Calculated properties

| crystal | symmetry | case | theory | result |
|---|---|---|---|---|
| CuBeO₂ | P4₂/mmc | - | r²SCAN+U | energy gain of noncollinear order over the lowest collinear state 0.0 meV per magnetic atom; energy gain of noncollinear order at fixed geometry 0.0 meV per magnetic atom; noncoplanar energy gain ΔE vs. the lowest collinear or coplanar spin arrangement 0.0 meV per magnetic atom; E(trial's own order) − E(lowest order found, collinear or not) 0.0 meV per magnetic atom; resultant moment per magnetic site with spin orientations relaxed 0.00 μB; magnetisation μ₀M with spins free to rotate 0.00 T |
| ScCoPdIn | P4/nmm | double counting: fixed, bands: pbesol, kelvin: 600 | PBEsol+DMFT at 600 K with a fixed double counting | DMFT magnetic-ion character of the band-edge states (lesser of the two edge values, 0 if there is no gap or a broad band defines it) 0.00 % |
| LuScRuAu | P4/nmm | - | GGA-PBEsol | shear modulus G 46 GPa; tensile modulus 123 GPa |
| MgH₁₀CO₈ | P-1 | - | a learned potential, on a structure that the potential relaxed and DFT didn't | volume after relaxation with a machine-learning interatomic potential instead of DFT 7.86 Å3/atom; ΔEf with both energy and relaxation from an ML potential instead of DFT -1.397 eV per atom; ML-potential decomposition energy (negative if stable, structure relaxed by the potential and not by DFT) 24 meV atom⁻¹ |
| LiCdBi | Pnma | (201) surface | r²SCAN+rVV10 | surface energy γ 0.41 J/m^2 |
| FeMoCl₆(10-10) | P-62m | - | r²SCAN+U+rVV10 | surface energy γ 0.11 J/m^2 |
| AgCu₂PO₄ | P2/c | - | r²SCAN+rVV10 | E_f -1.27 eV per atom |
| YMoSe₃ | C2/m | - | r²SCAN+rVV10 | calculated energy gap 0.76 eV |